compound; symmetry; system; theory; result
La2Ge2VN5; P21, no. 4; -; DFT (r2SCAN); magnetic moment 0.00 μ_B/atom
CrRhPt2 intermetallic; P4/mmm, no. 123; (111) facet; DFT (r2SCAN); surface energy per unit area 1.99 J/m²
aluminum hafnium vanadium oxide AlHfVO6; P312, no. 149; -; DFT (r2SCAN); atomic volume 10.1 Å³/atom
vanadium ruthenium silicide VRu3Si2; P4/nmm, no. 129; -; DFT (r2SCAN); atomic volume 12.7 Å³/atom
Cu3Si4O10(OH)2; P-1, no. 2; -; r2SCAN+U+rVV10; bulk elastic modulus 54 GPa
barium molybdenum oxide BaMoO3; P63/mmc, no. 194; double counting: fixed, bands: r2scan, kelvin: 600; r2SCAN+DMFT at 600 K with a fixed double counting, paramagnetic; DMFT-calculated electronic gap of the paramagnet 0.0 eV
ordered Be2GaGe1.5Si0.5N5; P21, no. 4; (102) facet; DFT (r2SCAN); surface energy per unit area 2.21 J/m²
cadmium selenate; Cmcm, no. 63; -; r2SCAN+rVV10; calculated E_gap 2.69 eV